DFT results

When ScBr adsorbed on the Al/Sc termination of Al3Sc(111) is calculated with rev-vdW-DF2, the shortest bond from adsorbate Sc to surface Al is 2.73 Å, the shortest bond from adsorbate Sc to surface Sc is 3.48 Å, the shortest bond from adsorbate Br to surface Sc is 2.85 Å and the Sc-Br bond length within the adsorbate is 2.55 Å.